hexagonal Sr₃(BO₃)P (space group P6₃/mmc), nitrogen-on-oxygen substitution
functional: r2SCAN with HSE06 band edges
remark: further charges may be stable
unpaired-spin count for q = 0: 1
unpaired-spin count for q = -1: 0.00

hexagonal La₃HfBi₅ (space group P6₃/mcm), (10-10)-oriented surface, La-terminated, with Bi beneath
functional: r2SCAN+rVV10
displacement of surface lanthanum atoms away from the middle of the slab: -0.30 angstrom

tetragonal BaSr₄Au₂O₈ (space group I4/mmm), gold antisite on the barium site
functional: r2SCAN with HSE06 band edges
remark: further charges may be stable
transition level ε(1+/0) measured from the VBM: 1.36 eV
transition level ε(1+/0) measured down from the CBM: 1.65 eV
transition level ε(0/1-) measured from the VBM: 1.46 eV
transition level ε(0/1-) measured down from the CBM: 1.56 eV

AgIn5Te8 (space group P-42m), (103) surface, ending in 2 Te over In, from the bulk band edges
functional: HSE06
E_vac − E_CBM: 4.58 eV

Ta1.25Ru0.75O5 (space group C2/c), random alloy
functional: r2SCAN
E_form: -2.28 eV per atom

trigonal ZrMo₂O₈ (space group P-3m1), (0001)-oriented surface, O-terminated, with Mo beneath
functional: r2SCAN+rVV10
cleavage energy Ecl: 31.1 meV/Å^2
direction-averaged surface stress (tensile positive): 0.2 N/m

orthorhombic YGa (space group Cmcm), (001)-oriented surface, YGa-terminated, with YGa beneath
functional: r2SCAN
displacement of surface yttrium atoms away from the middle of the slab: -0.08 angstrom
displacement of surface gallium atoms away from the middle of the slab: -0.09 angstrom

orthorhombic CuNiS₂ (space group Cmc2₁), (010)-oriented surface, S-terminated, with Ni beneath
functional: r2SCAN
displacement of surface sulfur atoms away from the middle of the slab: -0.06 angstrom